Computed values

La3CuAg [Cmcm] was studied in r2SCAN, where its distance between the nearest lanthanum and copper atoms equals 3.18 Å and its distance between the nearest lanthanum and silver atoms equals 3.20 Å.

Within r2SCAN+rVV10, RbCu2ICl2 [P21/m] is found to have a distance between the nearest copper and chlorine atoms of 2.36 Å, a distance between the nearest copper and iodine atoms of 2.65 Å and a distance between the nearest rubidium and chlorine atoms of 3.24 Å.

EuAl [Pmmn] was studied in r2SCAN, where its shortest Al–Al distance equals 2.70 Å and its distance between the nearest europium and aluminum atoms equals 3.21 Å.

Within r2SCAN, YbCuW2O8 [P2/c] is found to have a distance between the nearest tungsten and oxygen atoms of 1.78 Å, a distance between the nearest copper and oxygen atoms of 2.01 Å and a distance between the nearest ytterbium and oxygen atoms of 2.23 Å.

BaCu2S2 [P-3m1] was studied in r2SCAN, where its distance between the nearest copper and sulfur atoms equals 2.38 Å and its distance between the nearest barium and sulfur atoms equals 3.10 Å.

KNaPb2F6 [P21/c] was studied in r2SCAN, where its distance between the nearest sodium and fluorine atoms equals 2.27 Å, its distance between the nearest lead and fluorine atoms equals 2.38 Å and its distance between the nearest potassium and fluorine atoms equals 2.58 Å.

Within r2SCAN+rVV10, TiV2Te6 [C2/m] is found to have a distance between the nearest vanadium and tellurium atoms of 2.70 Å and a distance between the nearest titanium and tellurium atoms of 2.74 Å.

Within r2SCAN+rVV10, CsNa2LaCl6 [R3] is found to have a distance between the nearest sodium and chlorine atoms of 2.72 Å, a distance between the nearest lanthanum and chlorine atoms of 2.80 Å and a distance between the nearest cesium and chlorine atoms of 3.35 Å.

Within r2SCAN+rVV10, AuAsO2 [C2] is found to have a distance between the nearest arsenic and oxygen atoms of 1.68 Å and a distance between the nearest gold and oxygen atoms of 2.05 Å.

RbKSiSeS2 [C2/m] was studied in r2SCAN+rVV10, where its distance between the nearest silicon and sulfur atoms equals 2.07 Å, its distance between the nearest silicon and selenium atoms equals 2.22 Å, its distance between the nearest potassium and sulfur atoms equals 3.15 Å and its distance between the nearest rubidium and sulfur atoms equals 3.34 Å.

Within r2SCAN, MnRhZn [Cm] is found to have a distance between the nearest manganese and rhodium atoms of 2.60 Å and a distance between the nearest manganese and zinc atoms of 2.63 Å.

CdBiSb [P1] was studied in r2SCAN+rVV10, where its shortest Sb–Sb distance equals 2.86 Å, its distance between the nearest cadmium and antimony atoms equals 2.93 Å and its shortest Bi–Bi distance equals 3.07 Å.

Pd2Cu5Al [Pbam] was studied in r2SCAN, where its distance between the nearest palladium and aluminum atoms equals 2.52 Å and its shortest Cu–Cu distance equals 2.57 Å.

CoNiZn2 [I4/mmm] was studied in r2SCAN, where its distance between the nearest cobalt and zinc atoms equals 2.52 Å and its distance between the nearest nickel and zinc atoms equals 2.52 Å.

Rb2BaTlAs2 [Pmc21] was studied in r2SCAN+rVV10, where its distance between the nearest thallium and arsenic atoms equals 2.82 Å, its distance between the nearest barium and arsenic atoms equals 3.32 Å and its distance between the nearest rubidium and arsenic atoms equals 3.43 Å.

Cu2AgZn [Pmmn] was studied in r2SCAN, where its distance between the nearest copper and zinc atoms equals 2.56 Å and its distance between the nearest silver and zinc atoms equals 2.66 Å.

Within r2SCAN, Sr2MgCu4Zn3 [P-4m2] is found to have a distance between the nearest copper and zinc atoms of 2.47 Å, a distance between the nearest magnesium and copper atoms of 2.63 Å and a distance between the nearest strontium and copper atoms of 3.25 Å.

LiPb2GaCl6 [R3] was studied in r2SCAN+rVV10, where its distance between the nearest lithium and chlorine atoms equals 2.53 Å, its distance between the nearest gallium and chlorine atoms equals 2.82 Å and its distance between the nearest lead and chlorine atoms equals 2.89 Å.

C9H11CdCl2NO6 [P-1] was studied in r2SCAN+rVV10, where its distance between the nearest cadmium and chlorine atoms equals 2.53 Å.

Within r2SCAN, LiSr2CuN2 [P42/mnm] is found to have a distance between the nearest copper and nitrogen atoms of 1.87 Å, a distance between the nearest lithium and nitrogen atoms of 1.95 Å and a distance between the nearest strontium and nitrogen atoms of 2.63 Å.

Within r2SCAN, Sc6Sb2AsSe3 [C2/m] is found to have a distance between the nearest scandium and arsenic atoms of 2.68 Å, a distance between the nearest scandium and selenium atoms of 2.71 Å and a distance between the nearest scandium and antimony atoms of 2.86 Å.

Within r2SCAN, aragonite-type AmBO3 is found to have a distance between the nearest boron and oxygen atoms of 1.36 Å and a distance between the nearest americium and oxygen atoms of 2.40 Å.

Tl2CrUSe4 [P2/m] was studied in r2SCAN+rVV10, where its distance between the nearest chromium and selenium atoms equals 2.64 Å, its distance between the nearest uranium and selenium atoms equals 2.83 Å and its distance between the nearest thallium and selenium atoms equals 3.23 Å.

FrAgThTe3 [Cmcm] was studied in r2SCAN+rVV10, where its distance between the nearest silver and tellurium atoms equals 2.80 Å, its distance between the nearest thorium and tellurium atoms equals 3.13 Å and its distance between the nearest francium and tellurium atoms equals 3.86 Å.